DFT results

Q: What does r2SCAN give for the Mn-Co-Ir compound MnCoIr<sub>2</sub> (I-4m2, tetragonal)?
A: The optical reflectivity R at 450 nm is 65 %, the optical reflectivity R at 550 nm is 63 %, the optical reflectivity R at 633 nm is 63 % and the optical reflectivity R at 650 nm is 64 %.

Task: estimate the r2SCAN result for the Mg-Zn-Ga compound Mg<sub>3</sub>ZnGa<sub>12</sub> (P4/mmm, tetragonal).
Answer: optical reflectivity R at 450 nm 89 %, optical reflectivity R at 550 nm 89 %, optical reflectivity R at 633 nm 90 % and optical reflectivity R at 650 nm 90 %

Q: What does r2SCAN give for the Sc-Pd-In compound ScPd<sub>3</sub>In<sub>2</sub> (P4/mmm, tetragonal)?
A: The optical reflectivity R at 450 nm is 41 %, the optical reflectivity R at 550 nm is 50 %, the optical reflectivity R at 633 nm is 53 % and the optical reflectivity R at 650 nm is 54 %.

Q: What does r2SCAN give for the lanthanum platinum copper arsenide La<sub>2</sub>PtCu<sub>3</sub>As<sub>4</sub> (P-4m2, tetragonal)?
A: The optical reflectivity R at 450 nm is 51 %, the optical reflectivity R at 550 nm is 52 %, the optical reflectivity R at 633 nm is 52 % and the optical reflectivity R at 650 nm is 52 %.